Crystal, System, Theory, Remark, Result
"zinc-blende SiC (3C, F-43m) with 3.7% B substitution on the Si sublattice (1.8×10²¹ dopants/cm³)", "neutral dopants arranged periodically, fixed undoped r2SCAN cell, without spin-orbit interaction", HSE06 on r2SCAN geometries, not checked against measurements, "change in VBM energy due to doping, with the host atom cores as reference 0.245 eV; remaining spectral weight at the top of the valence band 95 %; B contribution to the valence band maximum 2.1 %; CBM energy of the doped crystal relative to the pristine CBM, after alignment at the host cores 0.153 eV; fraction of spectral weight preserved at the conduction band edge 99 %; projection of the CBM state onto B 0.6 %"
InP (space group F-43m) doped with 3.1×10²⁰ cm⁻³ Se occupying 1.56% of the P sublattice, "ordered neutral dopants, r2SCAN+rVV10 lattice parameters of the pristine host, spin-orbit coupling neglected", DFT (r2SCAN), not checked against measurements, "change in VBM energy due to doping, with the host atom cores as reference -0.028 eV; remaining spectral weight at the top of the valence band 99 %; Se contribution to the valence band maximum 0.6 %; CBM energy of the doped crystal relative to the pristine CBM, after alignment at the host cores -0.047 eV; fraction of spectral weight preserved at the conduction band edge 99 %; projection of the CBM state onto Se 0.9 %"